vdW-DF2 predicts that a neutral carbon-site vacancy (site 2 of 3) in Ti6Cr2C3N5 in #1 (calculated in a cell of 32 atoms) has a density of states within about 0.4 eV of the Fermi level of 0.412 states/eV per atom, a spin polarisation near the Fermi level of -7.31 %, a net spin moment of the cell of 7.147 μB and a largest spin moment on one atom of 2.052 μB.
HSE06 hybrid DFT gives MgCd4Se5 in #8 a shortest distance between two atoms of 2.581 Å.
DFT (PBEsol) predicts that CsKRhF6 in #156 has a net magnetic moment of 0.11 μB/atom.
DFT (PBEsol) predicts that Ti4SnC2Se in #187 has a bulk modulus of 158 GPa.
MACE-MPA-0 (machine-learned potential) predicts that CaPd4Bi2 in #136 (remark: without LO-TO splitting) has a highest zone-center phonon frequency of 160 cm-1.
r2SCAN+D3(BJ)-ATM gives a neutral hafnium-site vacancy (site 1 of 2) in Hf4GaC2Se in #187 (calculated in a cell of 32 atoms) a density of states within about 0.4 eV of the Fermi level of 0.274 states/eV per atom.
r2SCAN+rVV10 predicts that the BaNiGa3(1 0 0) surface in #107 (film 8.8 angstroms in thickness) has a work function of 3.44 eV.
r2SCAN meta-GGA gives Cd2HgSSeTe in #5 a volume of 29.8 Å³/atom.
rev-vdW-DF2 gives a substitutional hafnium impurity at the tantalum site in Zr2TaRh in #123 (substituted fraction x = 1/8) a density of states within about 0.4 eV of the Fermi level of 0.905 states/eV per atom.
r2SCAN meta-GGA predicts that Ba4Au2O in #139 has a lattice constant a of 5.278 Å, a lattice constant c of 16.85 Å, a density of 6.785 g/cm³, a mean distance to the nearest neighbour of 2.910 Å and a mean distance from Ba to its 2 nearest neighbours of 2.876 Å.
r2SCAN meta-GGA predicts that a nanosheet of Nb2Pt2SeS3Te4 has a density of states within about 0.4 eV of the Fermi level of 0.475 states/eV per atom and an energy of mixing from NbPtSe2Te2 and NbPtS2Te2 as such sheets of 1.356 meV/atom.
DFT (PBEsol) predicts that a substitutional zirconium impurity at the scandium site in YScAl4 in #216 (substituted fraction x = 1/8) has a density of states within about 0.4 eV of the Fermi level of 0.544 states/eV per atom.
r2SCAN meta-GGA gives a substitutional copper impurity at the gallium site in GaAs (substituted fraction x = 1/16) a lattice constant a of 5.651 Å, a mean distance from the doped site to its 4 nearest neighbours of 2.363 Å and a change in volume per atom of -0.823 %.
r2SCAN+D3(BJ) predicts that TaNb3SeS11 in #6 has a density of 4.902 g/cm³, a mean distance to the nearest neighbour of 2.453 Å, a lattice constant a of 9.447 Å, a lattice constant b of 3.386 Å, a lattice constant c of 9.830 Å and a β of the conventional cell of 106.2 °.
HSE06 hybrid DFT predicts that a substitutional niobium impurity at the titanium site in TiPd6In in #123 (substituted fraction x = 1/4) has a density of states within about 0.4 eV of the Fermi level of 0.178 states/eV per atom.
rev-vdW-DF2 gives a neutral Ta-on-Zr antisite in a sheet of Zr2TaS6 (27-atom cell, from the pure elements) (remark: doubtful: it includes the strain energy of another functional's geometry) a formation energy of 1.97 eV.